DFT results

| Compound | Space group | System | Theory | Result |
|---|---|---|---|---|
| Ni3N | P6322 | - | DFT (PBE) | calculated band gap 0.00 eV |
| YTiSi | P4/nmm | - | r2SCAN meta-GGA | density of states within about 0.2 eV of the Fermi level 0.927 states/eV per atom |
| SnGeSSe | Pmc21 | +1.5% uniaxial strain along [001] | HSE06 hybrid DFT | calculated band gap 1.17 eV |
| Rh3Ge | Pm-3m | - | PET-OMat-S (machine-learned potential) | energy of formation -0.22 eV per atom |